Calculated properties

| Crystal | System | Theory | CBM depth below vacuum [eV] |
|---|---|---|---|
| InAs | slab model of the (110) surface, approximately 9 Å thick, with Sb on the outermost As sites | LAK | 3.62 |
| GeCrTe3 | Al substituting for Cr in a sheet, 25% Al | PBE+U | 4.39 |